Simulation summary

| Compound | Symmetry | System | Functional | Remark | ΔE_f [eV per atom] |
|---|---|---|---|---|---|
| MgRuO4 | I41/a | - | MACE-MPA-0 (machine-learned potential) | - | -1.47 |
| V2TiMoO8 | Cmm2 | - | PBEsol | - | -2.47 |
| Sr4Cu2Al3 | C2/m | - | HSE06 | doubtful: it includes the strain energy of another functional's geometry | -0.13 |
| Sc2Se3 | P-3m1 | sheet, 1 layer | LDA | doubtful: it includes the strain energy of another functional's geometry | -1.72 |